DFT results

trigonal CdSb2 (0001) surface (P-3m1, trigonal), slab thickness = 21.9 Å / DFT (r2SCAN) / theoretical band gap: 0.00 eV
monoclinic LuO2 (C2/m, monoclinic) / SCAN+rVV10 / theoretical band gap: 4.47 eV
orthorhombic Ir4CuAl2Ga (Fmm2, orthorhombic) / r2SCAN+SOC / theoretical band gap: 0.00 eV
hexagonal BaW3Se3 (P63/m, hexagonal) / TPSS / theoretical band gap: 0.00 eV
Ca2WO3F4 (Cc) / hybrid DFT (HSE06) / theoretical band gap: 4.90 eV
monoclinic InHBr (001) surface (C2/m, monoclinic), slab thickness = 13.4 Å / rev-vdW-DF2 / theoretical band gap: 2.19 eV
Sc5GeS4, (110) film, about 12 Å thick ({210} on the underlying cubic axes), with In for the outermost Sc / mBEEF / theoretical band gap: 0.00 eV
tetragonal PtAu3 (110) surface (P4/mmm, tetragonal), slab thickness = 4.1 Å / DFT (PBEsol) / theoretical band gap: 0.00 eV
trigonal MnTe2 (P-3m1, trigonal) / r2SCAN+rVV10 / theoretical band gap: 0.00 eV
orthorhombic SnGe6S5Te2 (Imm2, orthorhombic) / DFT (PBEsol) / theoretical band gap: 0.00 eV
Ti4C (R-3m) / hybrid DFT (HSE06) / theoretical band gap: 0.00 eV
tetragonal CsAuO (I4/mmm, tetragonal) / DFT (PBEsol) / theoretical band gap: 1.20 eV
CaFePN (P4/nmm) / PBEsol+DMFT / theoretical band gap: 0.00 eV
tetragonal BaLa4 (101) surface (I4/mmm, tetragonal), slab thickness = 7.3 Å / hybrid DFT (HSE06) / theoretical band gap: 0.00 eV
monoclinic Hf3C2N (C2/m, monoclinic) / DFT (PBEsol) / theoretical band gap: 0.00 eV
EuCuGa3 (I4mm), (100) surface, 6.3 Å film / HISS (remark: not the ground state) / theoretical band gap: 0.00 eV
La3Pt2AuIn3 (P-62m) / HSE12s / theoretical band gap: 0.00 eV
orthorhombic Ga5ScN6 (Pmm2, orthorhombic) / DFT (PBEsol) / theoretical band gap: 1.97 eV
triclinic TiNb2Mo6 (010) surface (P-1, triclinic), slab thickness = 13.3 Å / HISS / theoretical band gap: 0.00 eV
monoclinic Ca4Cu3NiSi8 (C2/m, monoclinic) / HISS / theoretical band gap: 0.00 eV
monoclinic ordered Sc2Se1.5Te0.25S1.25 (P2/m, monoclinic) / HSE06+D3 / theoretical band gap: 1.85 eV
tetragonal MnAu4Ag (P4/mmm, tetragonal) / WC (remark: not the ground state) / theoretical band gap: 0.00 eV
monoclinic Rh3Sn4 (C2/m, monoclinic) / hybrid DFT (HSE06) / theoretical band gap: 0.00 eV
orthorhombic LaNi2GeN (100) surface (Cmcm, orthorhombic), slab thickness = 3.7 Å / vdW-DF-C09 / theoretical band gap: 0.00 eV